{"compound": "monoclinic InSe", "system": "sheet, 4 ML", "method": "LDA", "computed min. direct gap [eV]": 1.234, "lab value": "bulk InSe (rhombohedral, R3m): smallest direct gap 1.35 eV"}